{"formula": "TiCu3CsS4", "sg": "P2, No. 3", "xc": "r2SCAN+rVV10", "net magnetization [Bohr magnetons per atom]": 0.0}
{"formula": "Fe5InO9", "sg": "P321", "xc": "r2SCAN", "average volume per atom [Å³/atom]": 10}
{"formula": "TiZr2Se6", "sg": "P-3m1, No. 164", "xc": "r2SCAN+D4", "net magnetization [Bohr magnetons per atom]": 0.0}
{"formula": "Au3LiNa4O4", "sg": "Pmn21, No. 31", "xc": "r2SCANh", "formation enthalpy [eV atom⁻¹]": -1.1}